transition-state theory on PBEsol with r²SCAN+rVV10's prefactor gives a single Ni atom adsorbed on Al(110) (remark: the same calculation in r2SCAN+rVV10 missed its lab check on barriers; the adatom is metastable, as it's lower once it enters or rearranges the surface; the prefactor is assumed, and may be tenfold off) an exchange rate per path with a surface atom at 25 °C of 140000 s⁻¹, an exchange rate per path with a surface atom at 100 °C of 4.3e+06 s⁻¹, an exchange rate per path with a surface atom at 250 °C of 2.3e+08 s⁻¹ and an exchange rate per path with a surface atom at 400 °C of 2e+09 s⁻¹. transition-state theory on PBEsol predicts that a single W adatom on Cu(111) with Ge in a quarter of its top layer (remark: not checked against measurements; the adatom is metastable, as it's lower once it enters or rearranges the surface; functionals disagree on its spin; the added element's arrangement is assumed; the prefactor is assumed, and may be tenfold off; only a scale, as the barrier is under 3 kT) has an exchange rate per path with a surface atom at 100 °C of 6.1e+11 s⁻¹, an exchange rate per path with a surface atom at 250 °C of 1.8e+12 s⁻¹ and an exchange rate per path with a surface atom at 400 °C of 3.4e+12 s⁻¹. transition-state theory on PBEsol with r²SCAN+rVV10's prefactor gives an isolated Al adatom on Au(111) under 1.5% biaxial compressive strain (remark: not checked against measurements; the prefactor is assumed, and may be tenfold off) an exchange rate per path with a surface atom at 25 °C of 2.2e+06 s⁻¹, an exchange rate per path with a surface atom at 100 °C of 3.9e+07 s⁻¹, an exchange rate per path with a surface atom at 250 °C of 1e+09 s⁻¹ and an exchange rate per path with a surface atom at 400 °C of 6.4e+09 s⁻¹.